Cd₂ZnS₂Te(010) slab [Imm2], t_film = 8.4 Å by HSE12+SOC → calculated energy band gap 2.00 eV
PbBi₂S₄ [R3̄m], two-dimensional crystal, 1 ML by rVV10 → calculated energy band gap 1.10 eV
Hg₂ZnO₃ [Cmc2₁] by DFT (r2SCAN) → calculated energy band gap 0.00 eV
K₄AgCl₅(100) slab [I4], t_film = 14.3 Å by HLE17 → calculated energy band gap 4.77 eV
InAl₃As₃Sb(112̄0) slab [P3m1], t_film = 8.3 Å by N12-SX → calculated energy band gap 1.96 eV
VIrGa, thin (101̄0)-oriented layer, ≈12-Å-thick layer with the outermost Ga substituted by Si, indices in the ordered crystal's lattice basis by PBEsol+DMFT → calculated energy band gap 0.00 eV
KV₂Br₃Cl₃ [Cm] by hybrid DFT (HSE06) → calculated energy band gap 0.00 eV
Cu₄SnSiSe₂Te₄ [Cm] by SCAN → calculated energy band gap 0.00 eV
Hf₂ZrNbS₈ [Pm] by vdW-DF3-opt2 → calculated energy band gap 0.00 eV
MoIr₅Al₄(101) slab [P4/mmm], t_film = 11.4 Å by hybrid DFT (HSE06) → calculated energy band gap 0.00 eV
InGaTe₃ [C2] by MS1 → calculated energy band gap 0.59 eV
CaLa₄Y(110) slab [P4/mmm], t_film = 10.4 Å by HSEsol → calculated energy band gap 0.00 eV